Calculated properties

According to HSEsol, Ag2GeHgS3Se (#8) has a calculated band gap of 1.0 eV. At the r2SCAN+rVV10 level, KCd2Sb2 (P4/nmm) shows a calculated band gap of 0.0 eV. According to HSE06, Mg2O(SO4) (C2/m) has a calculated band gap of 6.5 eV. According to DD-r2SCANH with spin-orbit coupling, GeO4Ti (#65) has a calculated band gap of 3.4 eV. According to r2SCANh, Ag16Ga7B8AsS32 (I-4) has a calculated band gap of 2.1 eV. According to HSE06, O8ScV2Y (#119) has a calculated band gap of 4.3 eV. At the HSEsol level, AsBe8Sb15Si8 (#5) shows a calculated band gap of 0.9 eV. According to r2SCANh, InIr6O36Y17 (#1) has a calculated band gap of 3.3 eV. At the DD-RSH-CAM level, (SF3)(BF4) (Pnma) shows a calculated band gap of 12.2 eV. At the HSE06+D3 level, Al2AsBi (#122) shows a calculated band gap of 1.5 eV. At the HSE06 level, KSbSe2 (#2) shows a calculated band gap of 2.1 eV. At the DD-r2SCANH with spin-orbit coupling level, KGe3As3 (Pnma) shows a calculated band gap of 1.7 eV. According to HSE06, Mg4HgS5 (I-4) has a calculated band gap of 3.4 eV. At the r2SCAN level, YTh3As4 (Pm-3m) shows a calculated band gap of 0.0 eV. According to r2SCAN+rVV10, Sr2ZnS3 (Pnma) has a calculated band gap of 2.7 eV. According to revTPSS, Pd4Ge (P-1) has a calculated band gap of 0.0 eV.